First-principles data

bixbyite In2O3 [Ia-3], Cr on In's site, charge 0, spin 3/2, on the In site with 6 O at a mean 2.18 Å, about S6 symmetry, nucleus: O with 4 In at 2.13 to 2.22 Å, 4.02 Å from the atom with the most spin, mean of 6 alike; r2SCAN on HSE06 geometries; quadrupolar coupling constant χ of oxygen-17 1.47 MHz; Voronoi atomic spin population ρ 0.000 electrons